Computed values

Formula, Space group, System, Method, Remark, Density of states within about 0.4 eV of the Fermi level [states/eV per atom]
ZrPtAl, P-62c, -, PBEsol, "doubtful: the average over energy may be far from the value at the Fermi level itself, and can even change the other way", 0.472
rhombohedral Ba-Pt-Au-Zn compound Ba6PtAu2Zn, "R3, No. 146", "neutral Pt self-interstitial (Pt_i), 30-atom cell", r²SCAN, -, 0.707